Formula & Case & Theory & Remark & Result \\
\hline
substrate-free Hf$_{0.5}$Zr$_{0.5}$O$_2$ film with a thickness of 12 cation layers, cut parallel to the (001) plane of the polar Pca21 crystal & c as the polar axis, Hf layers alternating with Zr layers, 26 Å² surface cell with 1 H⁺ bound to the negative side and 1 OH⁻ to the positive side & r2SCAN on r2SCAN+rVV10 geometries & not checked against measurements; rough, as the bare film leaves this phase & energy change from the bare film (per pair of charges put on the faces, taking up H2O, negative if favorable) -1.412 eV \\
free-standing (110) slab of cubic (Fm-3m) ZrO$_2$ with 8 cation layers & H$_2$O coverage of 2 per 36 Å² on each side & one-shot HSE06 on r2SCAN+rVV10 orbitals and geometries & the same calculation in r2SCAN+rVV10 missed its lab check; the film left that phase as it relaxed, and what it became depends on the search; rough, as the bare film leaves this phase & energy change from the bare film (per H2O taken up, negative if favorable) -1.604 eV \\
unsupported 6-cation-layer HfO$_2$ (110) slab cleaved from the tetragonal P42/nmc phase & indexed in a 3.6 × 3.6 × 5.2 Å basis, double-sided HCl adsorption, 2 per side per 26 Å² cell & HSE06 on r2SCAN+rVV10 geometries & not checked against measurements; it may have no barrier to the lower form; the bare film was held to its symmetry; only metastable & energy change from the bare film (per HCl taken up, negative if favorable) -1.417 eV \\